Calculated properties

Formula & Functional & Remark & Shortest bond from adsorbate I to surface Mo [Å] & Longest I-B bond length within the adsorbate [Å] & B-H bond length within the adsorbate [Å] \\
\hline
BHI2 adsorbed on Mo(110) & rev-vdW-DF2 & some starts fell apart, so it may be short-lived & 2.82 & 2.18 & 1.19 \\